{"formula": "BaP2N4", "sg": "Imm2", "xc": "PBE", "crystal density [g/cm^3]": 4.49, "cohesive energy [eV per atom]": 5.07}
{"formula": "tungsten diselenide", "sg": "P3m1", "xc": "PBE", "crystal density [g/cm^3]": 7.61, "energy relative to competing phases [meV atom⁻¹]": 145, "cohesive energy [eV per atom]": 4.96, "density of states at the Fermi energy [per eV per atom]": 0.04, "lab value": "WSe2 (P63/mmc): cohesive energy 5.13 eV per atom (heats of formation); WSe2 (hexagonal, P63/mmc): density 9 g/cm³"}
{"formula": "InAlSe2 (indium aluminum selenide)", "sg": "I4/mcm", "xc": "r2SCAN+rVV10", "crystal density [g/cm^3]": 4.91, "energy relative to competing phases [meV atom⁻¹]": 50, "cohesive energy [eV per atom]": 3.73}
{"formula": "TlCoF3 (thallium cobalt fluoride)", "sg": "P4/mmm", "xc": "r2SCAN+rVV10", "crystal density [g/cm^3]": 7.74, "energy relative to competing phases [meV atom⁻¹]": 23, "cohesive energy [eV per atom]": 4.14}